{"compound": "atomic oxygen on the Ta monolayer supported on Nb(110)", "method": "BEEF-vdW (VASP, free layers: 2, k points: 12, layers: 4)", "energy of adsorption of oxygen at 1/4 ML surface coverage [eV]": -4.82, "ΔE_ads(O, 1/4 → 1/2 ML) [eV]": -4.57, "incremental adsorption energy of O from 1/2 to 1 ML coverage [eV]": -3.80}
{"compound": "oxygen on two atomic layers of iridium supported on the (0001) face of osmium (strain +2.45%)", "method": "the mean of r²SCAN and BEEF-vdW", "energy of adsorption of oxygen at 1/4 ML surface coverage [eV]": -1.97, "Φ(1/4 ML) − Φ(clean) [eV]": 0.11, "swap energy of the two topmost layers of the oxygen-covered surface [eV per atom]": 0.00}
{"compound": "O on Ru–Os–Ru(0001) under +2% strain", "method": "the mean of r²SCAN and BEEF-vdW", "energy of adsorption of oxygen at 1/4 ML surface coverage [eV]": -2.91, "ΔE_ads(O, 1/4 → 1/2 ML) [eV]": -2.26, "swap energy of the two topmost layers of the oxygen-covered surface [eV per atom]": 0.19}
{"compound": "oxygen on Ni(111) at -3% strain", "method": "HSE06 (VASP, free layers: 2, layers: 4)", "energy of adsorption of oxygen at 1/4 ML surface coverage [eV]": -2.22, "Φ(1/4 ML) − Φ(clean) [eV]": 2.62}
{"compound": "oxygen on a monolayer of Cu on Os(0001) at +2% strain", "method": "the mean of r²SCAN and BEEF-vdW", "energy of adsorption of oxygen at 1/4 ML surface coverage [eV]": -2.03, "ΔE_ads(O, 1/4 → 1/2 ML) [eV]": -1.01, "incremental adsorption energy of O from 1/2 to 1 ML coverage [eV]": 0.33, "swap energy of the two topmost layers of the oxygen-covered surface [eV per atom]": 0.57}
{"compound": "oxygen on a monolayer of Tc on Re on Tc(0001) at +1% strain", "method": "r²SCAN (VASP, free layers: 2, k points: 12, layers: 4, spin orbit: False)", "energy of adsorption of oxygen at 1/4 ML surface coverage [eV]": -3.84, "ν_⊥(O) at 1/4 ML [cm-1]": 515}
{"compound": "atomic oxygen on the Pt monolayer supported on Ir(111)", "method": "r²SCAN (VASP, four layers)", "energy of adsorption of oxygen at 1/4 ML surface coverage [eV]": -0.73, "ν_⊥(O) at 1/4 ML [cm-1]": 466}
{"compound": "oxygen on Rh(111) at +3% strain", "method": "the mean of r²SCAN and BEEF-vdW", "energy of adsorption of oxygen at 1/4 ML surface coverage [eV]": -2.06, "ΔE_ads(O, 1/4 → 1/2 ML) [eV]": -1.66, "incremental adsorption energy of O from 1/2 to 1 ML coverage [eV]": -1.13, "Φ(1/4 ML) − Φ(clean) [eV]": 0.41, "ν_⊥(O) at 1/4 ML [cm-1]": 409, "swap energy of the two topmost layers of the oxygen-covered surface [eV per atom]": 0.00}